Sn–Pb pair (neutral atoms, isolated), lowest electronic state found, head-on collision, by centre-of-mass energy | scalar-relativistic ωB97M-V (remark: not checked against measurements) | distance of closest approach (at 300 eV): 1.039 Å | distance of closest approach (at 1000 eV): 0.778 Å | distance of closest approach (at 3000 eV): 0.571 Å
otherwise H-covered Si0.5Ge0.5(001)-2×1, strained to the lattice of Si (−2.0%), reaction SiH2Cl2(g) → SiH2Cl* + Cl* (dissociative adsorption; SiH2Cl goes to the Ge atom and Cl to the Si atom) at the two atoms of one dimer (bare Si and bare Ge), 2.36 nm² cell | transition-state theory on HSE06-D3(BJ)//r2SCAN+rVV10 (remark: r2SCAN+rVV10 missed its lab check on barriers; a barrierless path may exist; one random arrangement of the alloy) | log10 of the rate constant of crossing the barrier in s⁻¹ (from the adsorbed state, 800 °C): 10.9 | log10 of the rate constant of crossing the barrier in s⁻¹ (from the adsorbed state, 1000 °C): 11.0